We ran HSE06 on a substitutional W impurity in diamond (C) (charge 0, spin 1, about Td symmetry, nucleus: C with 4 C at 1.54 to 1.56 Å, 2.96 Å from the atom with the most spin, mean of 12 alike) and found that its smallest-magnitude principal component of the carbon-13 HFC tensor is -0.38 MHz, its intermediate-magnitude principal value of the ¹³C hyperfine tensor is -0.46 MHz, its ¹³C hyperfine tensor eigenvalue with the largest absolute value is 1.55 MHz and its core spin-polarisation contribution to the ¹³C Fermi contact term is 0.17 MHz.